DFT results

Calculations on GaN (P63mc) with F on 2.78% of the N sites (1.2×10²¹ cm⁻³) (periodic array of neutral dopants, at the undoped r2SCAN lattice, site symmetry m, no spin-orbit coupling) with LAK on r2SCAN geometries (remark: not checked against measurements; another form is close in energy, and other methods may prefer it) yield a change in VBM energy due to doping, with the host atom cores as reference of -0.071 eV, a spectral weight retained by the valence band edge of 91 % and a F contribution to the valence band maximum of 0.3 %.
Calculations on 2H-WSe2 (P63/mmc) with Sb on 2.08% of the Se sites (6.7×10²⁰ cm⁻³) (bulk layered crystal, periodic array of neutral dopants, at the undoped r2SCAN+rVV10 lattice, no spin-orbit coupling) with HSE06 on r2SCAN+rVV10 geometries (remark: not checked against measurements) yield a change in VBM energy due to doping, with the host atom cores as reference of 0.101 eV, a spectral weight retained by the valence band edge of 97 %, a Sb contribution to the valence band maximum of 3.2 %, a ΔEC on doping (host-core aligned) of 0.019 eV, a Bloch spectral weight of the CB edge of 99 % and an atom-projected weight of Sb at the conduction band edge EC of 0.6 %.
Calculations on Sb-site-doped InSb (F-43m) with 9.0×10²⁰ C atoms per cm³ (6.25% of that sublattice) (periodically repeated neutral impurity, at the pure host's r2SCAN+rVV10 lattice constants, SOC not included) with LAK on r2SCAN geometries (remark: not checked against measurements; the doped cell's gap is inverted) yield a change in VBM energy due to doping, with the host atom cores as reference of 0.027 eV, a spectral weight retained by the valence band edge of 93 %, a C contribution to the valence band maximum of 2.5 %, a ΔEC on doping (host-core aligned) of -0.342 eV, a Bloch spectral weight of the CB edge of 87 % and an atom-projected weight of C at the conduction band edge EC of 4.2 %.
With LAK on r2SCAN+rVV10 geometries, we obtain for Br-substituted 2H-MoS2 (P63/mmc, 2.08% of S replaced, N_Br = 7.7×10²⁰ cm⁻³) (bulk layered host, neutral dopants in periodic supercell geometry, lattice held at undoped r2SCAN+rVV10 values, site sym. 3m, w/o SOC) (remark: not checked against measurements; another form is close in energy, and other methods may prefer it) a change in VBM energy due to doping, with the host atom cores as reference of -0.021 eV, a spectral weight retained by the valence band edge of 99 %, a Br contribution to the valence band maximum of 0.2 %, a VBM spin splitting (minority − majority) of 0.037 eV, a ΔEC on doping (host-core aligned) of -0.069 eV and a Bloch spectral weight of the CB edge of 85 %.
Calculations on hexagonal SiC (4H, P6₃mc) containing 7.6×10²⁰ S atoms/cm³ in place of 1.56% of the C atoms (periodic array of neutral dopants, hexagonal site beside 4 Si, at the undoped r2SCAN lattice, site symmetry m, no SOC) with HSE06 on r2SCAN geometries (remark: not checked against measurements; another form is close in energy, and other methods may prefer it) yield a change in VBM energy due to doping, with the host atom cores as reference of -0.028 eV, a spectral weight retained by the valence band edge of 97 %, a S contribution to the valence band maximum of 1.3 %, a ΔEC on doping (host-core aligned) of -0.044 eV, a Bloch spectral weight of the CB edge of 75 % and an atom-projected weight of S at the conduction band edge EC of 1.7 %.
Calculations on F-43m GaSb with [Ge_Ga] = 1.1×10²¹ cm⁻³ (6.25% of Ga sites) (periodically repeated neutral impurity, at the pure host's r2SCAN+rVV10 lattice constants, SOC not included) with DFT-r2SCAN (remark: not checked against measurements) yield a change in VBM energy due to doping, with the host atom cores as reference of -0.068 eV, a spectral weight retained by the valence band edge of 99 %, a Ge contribution to the valence band maximum of 1.1 %, a ΔEC on doping (host-core aligned) of -0.274 eV, a Bloch spectral weight of the CB edge of 82 % and an atom-projected weight of Ge at the conduction band edge EC of 8.3 %.
Calculations on Cl-substituted 2H-WS2 (P63/mmc, 1% of S replaced, N_Cl = 3.7×10²⁰ cm⁻³) (bulk layered host, neutral dopants in periodic supercell geometry, lattice held at undoped r2SCAN+rVV10 values, site sym. m, w/o SOC) with LAK on r2SCAN+rVV10 geometries (remark: not checked against measurements; another form is close in energy, and other methods may prefer it) yield a change in VBM energy due to doping, with the host atom cores as reference of -0.008 eV, a spectral weight retained by the valence band edge of 99 %, a Cl contribution to the valence band maximum of 0.1 %, a VBM spin splitting (minority − majority) of 0.013 eV, a ΔEC on doping (host-core aligned) of -0.027 eV and a Bloch spectral weight of the CB edge of 83 %.
Calculations on sulfur-doped germanium (Fd-3m) with a substitutional dopant concentration of 6.8×10²⁰ cm⁻³ (1.56 at.%) (periodic neutral impurities, r2SCAN lattice of the undoped host, spin-orbit coupling neglected, conduction band minimum taken at the L point) with HSE06 on r2SCAN geometries (remark: not checked against measurements; its carriers are neither clearly free nor bound) yield a change in VBM energy due to doping, with the host atom cores as reference of -0.119 eV, a spectral weight retained by the valence band edge of 95 % and a S contribution to the valence band maximum of 1.6 %.